Compound; Space group; Functional; Result
B3 Ca5 F1 O9; Cm; DFT (r2SCAN); "volumetric mass density 2.91 g cm⁻³; E_compound − E_competing phases 4 meV per atom; cohesive energy (E_coh) 6.31 eV/atom"
Pb3Tm4O9; R3; DFT (r2SCAN); E_f -2.81 eV/atom